DFT results

HSE06+D3 predicts that Sb₂Se₃ (diantimony triselenide) in Pnma has a net moment of 0.00 μB/atom.
r2SCAN0 gives Ca₇Mg₂₄InO₃₂ in Fmmm (remark: the magnetic order is undecided) a net moment of 0.02 μB/atom.
r2SCAN gives W3I7 in C2/c a net moment of 0.00 μB/atom.
r2SCAN+rVV10 predicts that PdSeS in P2₁2₁2₁ has a net moment of 0.00 μB/atom.
r2SCAN gives Sr2Mg2As3 in C2/m a net moment of 0.00 μB/atom.
r2SCAN gives ScRh₂Sb in Fm3̄m a net moment of 0.00 μB/atom.
r2SCAN+rVV10 gives TiS₅ in Cmcm a net moment of 0.00 μB/atom.
r2SCAN gives Li₃BiBr₆ in C2 a net moment of 0.00 μB/atom.
r2SCAN+rVV10 gives CaSnSe₂ in P4/mmm a net moment of 0.00 μB/atom.
r2SCAN predicts that ZrPd₂Cu in I4/mmm has a net moment of 0.00 μB/atom.
LDA gives Ac₄GeTe₃ in Cmmm a net moment of 0.00 μB/atom.
r2SCAN gives Er₂AlTe in Cmcm (remark: 4f moments left out) a net moment of 0.00 μB/atom.